Calculated properties

clean (-111)-oriented monoclinic HfO2 surface, N atom (in C6H18N3Sn; bonded to 2 C and Sn) of the adsorbed product of the step Sn(NMe2)4 → Sn(NMe2)3* + NMe2*, adsorbed at an areal density of 0.76/nm²
functional: r2SCAN+rVV10
remark: the product may have lower forms
internuclear distance of the nitrogen-carbon bond: 1.45 Å
internuclear distance of the nitrogen-tin bond: 2.03 Å
perpendicular height above the outermost heavy atom of the adsorbate-free substrate: 2.9 Å

B-Ta2O5, Ge atom occupying a Ta lattice site
functional: DD-RSH-CAM
remark: this charge state isn't settled
displacement of Ge from the lattice site in charge state +1: 0.32 Å

amorphous In-Zn oxide (In:Zn = 1:1), O atom (bonded to 2 In and 1 Zn at 1.98 to 2.11 Å), defect-free, quenched sample 7
functional: r2SCAN meta-GGA
remark: such values missed their lab check; a learned potential made the glass
¹⁷O quadrupolar coupling constant C_Q: 5.23 MHz
EFG asymmetry parameter η: 0.22

In on Hf's site near the interface of amorphous HfO2 on amorphous In3GaZn2O8, 2.1 Å into the amorphous HfO2 from interface 2, at a site bonded to 7 O
functional: TASK
remark: one site in one model; one charge is only metastable; the glass itself may hold the carrier; the same calculation in HSE06 missed its lab check
0/-1 trap level above the valence band edge of amorphous In3GaZn2O8: -0.06 eV

CO2 on mono-F-terminated Si(100)-(2×1), both dimer atoms carrying one F each, coverage 0.85 per nm², reacted: 1 of its O on 1 Si, its C on 1 Si, inserted into a surface bond, and in the surface 1 Si-Si bond opened
functional: rev-vdW-DF2//r2SCAN+rVV10
remark: not checked against measurements; other products may be lower
reaction energy for chemisorption from the gas, with reaction at the surface (negative = exothermic): -0.51 eV

non-crystalline In–Ga–Zn oxide with [In]:[Ga]:[Zn] = 1:3:6, In atom (bonded to 5 O; 3.17 Å from the defect) at an O vacancy holding two H (charge +2; as one H on metal and a hydroxyl; the missing O was bonded to 3 In and 1 Zn; nearest metals In at 2.2 Å, In at 2.4 Å, Zn at 2.5 Å, In at 3.1 Å and In at 3.2 Å)
functional: r2SCAN meta-GGA
remark: such values missed their lab check, which had only other elements; a learned potential made the glass
¹¹⁵In C_Q: -131 MHz
EFG asymmetry parameter η: 0.07

non-crystalline In–Ga–Zn oxide with [In]:[Ga]:[Zn] = 1:1:2, Zn atom (bonded to 4 O; 3.79 Å from the defect) at an O vacancy (charge +2; the missing O was bonded to 4 Zn; nearest metals Zn at 2.2 Å, Zn at 2.5 Å, Zn at 2.6 Å, Ga at 3.3 Å and Ga at 3.6 Å)
functional: LAK on r2SCAN geometries
remark: such values missed their lab check; a learned potential made the glass
electric quadrupole interaction constant C_Q(⁶⁷Zn): 21.9 MHz

Cu2O (Pn-3m, #224), vacancy-Zn pair (v_O–Zn_Cu), ground-state configuration in each charge state
functional: HSE06 hybrid DFT
remark: not checked against measurements
ΔE_f (q = +1, E_F = E_VBM) at a hydrostatic volume change ΔV/V_0 = -1.5%: -177 meV
ΔE_f (q = +1, E_F = E_VBM) at a hydrostatic volume change ΔV/V_0 = +1.5%: 163 meV
strain-induced change in formation energy of the defect in charge state +1 with the Fermi level at the valence band maximum, most favourable orientation, (001) biaxial strain of -2%: -10 meV
strain-induced change in formation energy of the defect in charge state +1 with the Fermi level at the valence band maximum, most favourable orientation, (001) biaxial strain of +2%: 161 meV
change in defect formation energy at -1% strain under uniaxial stress along [110] for charge state +1, most favorable orientation, Fermi level at the VBM: 12 meV
change in defect formation energy at +1% strain under uniaxial stress along [110] for charge state +1, most favorable orientation, Fermi level at the VBM: 30 meV

gaseous Re(O)H, name: hydridooxorhenium
functional: binary-encounter-Bethe (BEB) theory on G0W0 levels//ωB97X-D3(BJ)
remark: not checked against measurements; a ground state's spin is unsure
total electron-impact ionization cross section at 70 eV: 8.05 Å²
total electron-impact ionization cross section at 100 eV: 7.82 Å²
total electron-impact ionization cross section at 200 eV: 6.28 Å²
total electron-impact ionization cross section at 500 eV: 3.75 Å²
total electron-impact ionization cross section at 1000 eV: 2.29 Å²

diffusion of the interstitial O along the (211) twin boundary in C11b MoSi2
functional: r2SCAN meta-GGA
remark: not checked against measurements
energy of the defect at the boundary minus that of the same defect in bulk MoSi2: -2.15 eV

C (P63/mmc, #194), graphitic phase, sheared on the (10-10) plane in the [-12-10] direction, remaining stresses zero
functional: rev-vdW-DF2
remark: past the first instability in r2SCAN+rVV10
shear component of the Cauchy stress at an imposed shear strain of 1.4%: 6.06 GPa
shear component of the Cauchy stress at an imposed shear strain of 3.5%: 15.1 GPa
shear component of the Cauchy stress at an imposed shear strain of 7%: 30.1 GPa
shear component of the Cauchy stress at an imposed shear strain of 10.5%: 44.7 GPa
shear component of the Cauchy stress at an imposed shear strain of 14%: 58.8 GPa
shear component of the Cauchy stress at an imposed shear strain of 17.5%: 71.9 GPa

anatase TiO2:Sb,Li (3 Sb and 1 Li at Ti sites, 16-formula-unit cell), most stable of the configurations tested, unstressed, C2 space group, axes in the ideal anatase setting with a ≤ b
functional: DFT (PBEsol)
remark: not checked against measurements; includes local shifts around the defects
mean polar displacement Δ_Ti along a: 0.007 Å
mean Ti polar displacement ⟨u_b⟩: 0.007 Å
mean Ti polar displacement ⟨u_c⟩: 0.000 Å
ionic polarization calculated from formal charges: 0.8 μC/cm2

CH3OH* dissociating to CH3O* + H* on Ru(0001) at 3.1 Me-amd/nm², 1.59 nm² cell, Me-amd: N,N'-dimethylacetamidinate
functional: harmonic transition-state theory on r2SCAN+rVV10//rev-vdW-DF2
remark: the same calculation in rev-vdW-DF2 missed its lab check on clean surfaces' barriers
log10 of the forward rate constant in s⁻¹ at 200 °C: 6.9
log10 of the forward rate constant in s⁻¹ at 300 °C: 7.5
log10 of the forward rate constant in s⁻¹ at 400 °C: 8.0
log10 of the reverse rate coefficient in s⁻¹ per surface site at 300 °C, for unit coverages of the reacting species: 2.8
log₁₀ of the reaction probability per gas-surface collision at 300 °C, without blocking by the layer: -5.0

β-PbF2(111), ligand transfer F* + HCl → Cl* + HF, which hands Cl to a top Pb atom (originally bonded to 7 F), 1.35 nm² cell
functional: rev-vdW-DF2//r2SCAN+rVV10
remark: r2SCAN+rVV10 missed its lab check on barriers; a higher saddle may lie on the way; may include a rearrangement of the surface; no saddle was found; other bonds change too
reaction barrier with respect to the path's starting point: 0.65 eV

platinum adatom on silver (110)
functional: DFT (PBEsol)
remark: the same calculation in r2SCAN+rVV10 missed its lab check on metal adatoms; the adatom is metastable, as it's lower once it enters or rearranges the surface
E_ads (vs. isolated atom, negative = bound): -5.323 eV

3C-SiC (F-43m, #216), Fe atom occupying a Si lattice site, 3C polytype, charge +1, spin 1/2, about D2d symmetry, nucleus: Si with 4 C at 1.88 to 1.89 Å, 5.34 Å from the atom with the most spin, mean of 4 alike
functional: DD-PBE0 on HSE06 geometries
remark: the ground state is unsure; may be spin-contaminated; the isotropic part lacks core polarization
Si-29 contact hyperfine constant: -1.16 MHz
axial spin-dipolar term b of the ²⁹Si A-tensor (A∥ = a_iso + 2b): -0.11 MHz

Sc-doped polar orthorhombic HfO2 (Pca2₁) with Sc on 6.25% of cation sites and charge-compensating vacancies on 1.56% of O sites, biaxially strained (+1%) (001) film, single Hf30Sc2O63 SQS, coherent polarization reversal by exchange of the polar and nonpolar spacer layers
functional: r2SCAN meta-GGA
remark: the same calculation in r2SCAN+rVV10 missed its lab check; real films switch at far lower fields
intrinsic coercive field from max. dE/dP along the path, forward switching: 27.2 MV/cm
intrinsic coercive field from the maximum slope of the switching path, backward: 27.2 MV/cm

N on As's site with added H near the interface of Al2O3 on As-terminated In0.5Ga0.5As(001), 3.8 Å into the In0.5Ga0.5As from interface 1, the upper As-terminated (001) face of In0.5Ga0.5As against Al2O3
functional: TASK
remark: one site in one model; a metastable level in HSE06; includes a wider rearrangement of the stack; the same calculation in HSE06 missed its lab check
ε(0/-1) − E_VBM, In0.5Ga0.5As: 0.73 eV

amorphous indium gallium oxide with an atomic In:Ga ratio of 1:2, O atom (bonded to 1 In and 3 Ga at 1.95 to 2.24 Å), quenched, defect-free, sample ID 6
functional: HSE06 on r2SCAN geometries
remark: such values missed their lab check; a learned potential made the glass
¹⁷O quadrupolar coupling constant C_Q: -2.48 MHz

bare C54-TiSi2(001), C atom (in C2H6Al; bonded to 3 H and Al) of reacted AlHMe2 (split into C2H6Al (on Si and Ti) and H (on Si and Ti)), coverage 0.64 per nm²
functional: PBEsol ΔSCF on r2SCAN+rVV10 geometries
remark: not checked against measurements; the thin slab distorts; the surface is metastable, as it has a lower form; other products may be lower
core-level C 1s binding-energy shift (relative to C bonded to 3 H and Al in gaseous AlHMe2, after adding the adsorbate-free surface's work function): -1.74 eV

Zr_Al point defect close to the interface of amorphous ZrO2 on amorphous Al2O3, 5-coordinated site (all O) in amorphous Al2O3, 1.0 Å away from interface 1
functional: r2SCAN meta-GGA
remark: one site in one model; not converged with the cell's size; the same calculation in HSE06 missed its lab check
disproportionation energy U_eff for 2 D^q → D^(q+1) + D^(q−1), q = 0: -0.18 eV

amorphous gallium zinc oxide with an atomic Ga:Zn ratio of 2:1, O atom (bonded to 2 Ga and 2 Zn; 2.80 Å from the defect) at an O vacancy (charge 0; the missing O was bonded to 2 Ga and 1 Zn; nearest metals Ga at 1.4 Å, Ga at 1.5 Å, Zn at 2.1 Å, Zn at 3.1 Å and Ga at 3.1 Å)
functional: r2SCAN meta-GGA
remark: such values missed their lab check; a learned potential made the glass; the sign means little, as η is near 1
¹⁷O quadrupolar coupling constant C_Q: -3.63 MHz
EFG asymmetry parameter η: 0.95

α-cristobalite SiO2(101) surface with 4.9 single silanol groups per nm², C atom (in C2H6ClO3Si; bonded to 3 H and Si) of the adsorbed product of the step O-SiMe2Cl* + O3 → O-SiMeCl(OOOMe)* (earlier: SiMe2Cl2 binds at O-H and loses Cl as HCl), adsorbed at an areal density of 0.61/nm²
functional: r2SCAN ΔSCF on r2SCAN+rVV10 geometries
remark: not checked against measurements; the product may have lower forms
core-level C 1s binding-energy shift (relative to C bonded to 3 H and Si in gaseous SiMe2Cl2): -0.42 eV
initial-state part of the C 1s shift (relative to C bonded to 3 H and Si in gaseous SiMe2Cl2): 0.17 eV
final-state (screening) part of the C 1s shift (relative to C bonded to 3 H and Si in gaseous SiMe2Cl2): -0.59 eV

ZrSiO4 (I41/amd, #141), Y-Al pair (Y_Zr–Al_Si), charge -1, spin 1/2, about Cs symmetry, nucleus: Si with 4 O at 1.62 to 1.63 Å, 3.41 Å from the atom with the most spin
functional: HSE06 hybrid DFT
spin density integrated over the atom's Voronoi cell: 0.000 electrons

wurtzite GaN alloyed with Li and Ti at 8.33% and 16.7% of the cation sites, respectively, zero pressure, one Ga36Ti8Li4N48 SQS
functional: r2SCAN+rVV10
remark: not checked against measurements
lattice constant a: 3.206 Å
lattice parameter c: 5.149 Å

bare WC(0001), ending in W, ordered monolayer of the amine C18H39N (R-NH2 → RNH2*, R = octadecyl), 4.55 molecules/nm², 1 per cell
functional: rev-vdW-DF2
remark: not checked against measurements
monolayer formation energy per molecule from the uncoated substrate and the vapor (negative values favorable): -2.58 eV
ΔE_rxn per unit area (vs uncoated surface + gas, negative if exothermic): -11.8 eV/nm²
Φ_bare: 5.14 eV

zinc blende GaAs, Ag hopping between interstitial positions, path: the lowest for long-range travel, charge +1
functional: HSE06 hybrid DFT
remark: a rival form or path lies close; the same calculation in r2SCAN missed its lab check
lowest principal component of the activation elastic dipole tensor, transition state minus the orientation average of the ground state (positive if the crystal expands): -1.0 eV
intermediate principal component of the activation elastic dipole, saddle point minus orientation-averaged ground state (positive if it expands the crystal): 3.2 eV
largest principal value of the saddle-point elastic dipole tensor relative to the orientationally averaged ground-state dipole tensor (positive for lattice expansion): 3.2 eV

(0001)-oriented β-Si3N4 with 6.0 OH and 6.0 NH surface species per nm², band of the O-H stretch of hydrogen-bonded OH bonded to Si (3 modes per cell) at the reacting site before the step O-H* + HfCl4 → O-HfCl3* + HCl, cell area 1.5 nm²
functional: r2SCAN+rVV10
remark: not checked against measurements
I_IR per cell (E ⊥ surface): 14 km/mol

polar orthorhombic HfO2 (space group Pca2_1) with 3.12% of the cations replaced by Mg and 3.12% by W, unstressed, a single quasi-random Hf30MgWO64 supercell, uniform P reversal in which polar and spacer layers trade places
functional: HSE06 on r2SCAN+rVV10 geometries
remark: not checked against measurements; may be too low, as this method's own top may lie elsewhere
switching barrier E_b: 26.5 meV per formula unit

Al2Sc (Fd-3m, #227), vacancy-N pair (v_Sc–N_i)
functional: r2SCAN meta-GGA
remark: not checked against measurements; only metastable, as the same atoms are lower as a pair
ΔE_f relative to the most stable N site (Al-rich limit set by E_f = 0 for a native defect): 1.16 eV
ΔE_f relative to the most stable N site (Sc-rich limit set by E_f = 0 for a native defect): 3.28 eV
defect formation energy relative to the lowest-energy N site, with chemical potentials halfway between their extremes: 2.22 eV

wurtzite GaN (P63mc, #186), Zn-Fe pair (Zn_Ga–Fe_Ga), charge 0, spin 2, about C1 symmetry, nucleus: Ga with 4 N at 1.94 to 1.96 Å, 3.2 Å from the atom with the most spin
functional: DD-PBE0 on HSE06 geometries
C_Q(⁶⁹Ga): 8.85 MHz
spin density integrated over the atom's Voronoi cell: 0.016 electrons

TaN (P-62m, #189), Li diffusion via vacancies, substitutional on the Ta site, paired with V_Ta
functional: optB86b-vdW on r2SCAN geometries
remark: the same calculation in r2SCAN missed its lab check; may not be converged with the cell's size; a structure wasn't relaxed in its final electronic state
activation energy of diffusion at a fixed vacancy concentration: 4.57 eV